First-principles data

4H-silicon carbide (space group P6₃mc, hexagonal), complex of a Si-on-C antisite defect and F at an interstitial site, 4H polytype, charge +1, Cs symmetry, atom: the defect's F, with 2 Si as neighbours / r²SCAN / on-site IFC along the stiffest principal axis (rest of the lattice fixed) 45.4 eV/Å² / second-largest eigenvalue of the single-atom Hessian (all other atoms frozen) 7.69 eV/Å² / on-site IFC (softest axis, other atoms fixed) 4.60 eV/Å²
the reaction Co(EtCp)* + H* → Co* + EtCpH* on Co(0001), EtCpH: 1-ethylcyclopentadiene / harmonic transition-state theory on RPBE//rev-vdW-DF2 (remark: only an estimate, as no saddle converged) / 200 °C forward rate constant per site at unit coverages, log10(k/s⁻¹) -18.2 / 300 °C forward rate constant per site at unit coverages, log10(k/s⁻¹) -12.9 / 400 °C forward rate constant per site at unit coverages, log10(k/s⁻¹) -9.2 / base-10 logarithm of the per-site reverse rate constant in s⁻¹ at 300 °C and unit coverages 0.0